Q: What does ωB97M-V//ωB97X-D3(BJ) give for the gas-phase dissociation TeMe(NiPr2)⁺ → TeMe + NiPr2⁺ (rearranged) (remark: not checked against measurements; the ion is at best metastable)?
A: The dissociation energy at 0 K is -0.67 eV.

Task: estimate the ωB97M-V//ωB97X-D3(BJ) result for the gas-phase dissociation Ru(acac)2(cod)⁺ → Ru(acac)(cod)⁺ + acac (acac: acetylacetonato, cod: 1,5-cyclooctadiene) (remark: not checked against measurements).
Answer: dissociation energy at 0 K 3.05 eV

Q: What does ωB97M-V//ωB97X-D3(BJ) give for the gas-phase dissociation Co(vtms)(CO)(NO)⁻ → Co(CO)(NO)⁻ + SiMe3(vinyl) (vtms: vinyltrimethylsilane) (remark: not checked against measurements; the double hybrid and the other functionals disagree; spin-contaminated)?
A: The dissociation energy at 0 K is 0.95 eV.

Q: What does ωB97M-V//ωB97X-D3(BJ) give for gas-phase elimination of the NiPr2⁻ anion from WCl5(NiPr2)⁻ to leave WCl5 (remark: not checked against measurements; far from the other functionals)?
A: The dissociation energy at 0 K is 4.88 eV.

Q: What does ωB97M-V//ωB97X-D3(BJ) give for the gas-phase dissociation CoH(cod)⁺ (rearranged) → CoH + cod⁺ (cod: 1,5-cyclooctadiene) (remark: not checked against measurements; a ground state's spin is unsure; spin-contaminated)?
A: The dissociation energy at 0 K is 3.68 eV.

Task: estimate the ωB97M-V//ωB97X-D3(BJ) result for the gas-phase dissociation GaMe3(py)⁺ → GaMe3⁺ + pyridine (py: pyridine) (remark: not checked against measurements).
Answer: dissociation energy at 0 K 1.91 eV

Q: What does ωB97M-V//ωB97X-D3(BJ) give for the gas-phase dissociation Sc(NEtMe)2(OH)⁻ → Sc(NEtMe)(OH)⁻ (rearranged) + NEtMe (remark: not checked against measurements)?
A: The dissociation energy at 0 K is 3.23 eV.

Task: estimate the ωB97M-V//ωB97X-D3(BJ) result for the gas-phase dissociation BMe3(SMe2)⁺ → BMe3⁺ + Me2S (remark: not checked against measurements).
Answer: dissociation energy at 0 K 1.63 eV

Task: estimate the ωB97M-V//ωB97X-D3(BJ) result for the gas-phase dissociation Hf(CF3)(NMe2)3⁻ → Hf(CF3)(NMe2)2⁻ + NMe2 (remark: not checked against measurements; the ion is at best metastable; a dipole-bound anion wouldn't show in this basis).
Answer: dissociation energy at 0 K 3.68 eV

Q: What does ωB97M-V//ωB97X-D3(BJ) give for the gas-phase dissociation MnCp(CO)(NH3)⁻ (in loosely held pieces) → Mn(CO)(NH3) + Cp⁻ (remark: not checked against measurements; spin-contaminated)?
A: The dissociation energy at 0 K is 1.70 eV.

Q: What does ωB97M-V//ωB97X-D3(BJ) give for the gas-phase dissociation SbMe2(OSiMe3)⁺ → SbMe(OSiMe3) + CH3⁺ (remark: not checked against measurements)?
A: The dissociation energy at 0 K is 4.27 eV.

Task: estimate the ωB97M-V//ωB97X-D3(BJ) result for the gas-phase dissociation NbO(OH)(OiPr)2⁻ → Nb(OH)(OiPr)2 + O⁻ (remark: not checked against measurements; a ground state's spin is unsure).
Answer: dissociation energy at 0 K 6.17 eV

Task: estimate the ωB97M-V//ωB97X-D3(BJ) result for the gas-phase dissociation WO2(NEt2)2⁺ → WO2(NEt2)⁺ (rearranged) + NEt2 (remark: not checked against measurements).
Answer: dissociation energy at 0 K 3.93 eV

Task: estimate the ωB97M-V//ωB97X-D3(BJ) result for the gas-phase dissociation SnH2(NMe2)2⁺ → SnH2(NMe2) + NMe2⁺ (rearranged) (remark: not checked against measurements).
Answer: dissociation energy at 0 K 1.00 eV

Task: estimate the ωB97M-V//ωB97X-D3(BJ) result for the gas-phase dissociation WO2(OtBu)2⁻ → WO2(OtBu) + OtBu⁻ (remark: not checked against measurements).
Answer: dissociation energy at 0 K 3.86 eV

Q: What does ωB97M-V//ωB97X-D3(BJ) give for the gas-phase dissociation P(NEtMe)2(OH)⁺ → P(NEtMe)(OH) + NEtMe⁺ (rearranged) (remark: not checked against measurements)?
A: The dissociation energy at 0 K is 1.08 eV.